Computed values

antiperovskite La₃InO by hybrid DFT (HSE06) (remark: doubtful: it includes the strain energy of another functional's geometry) => E_f -1.55 eV per atom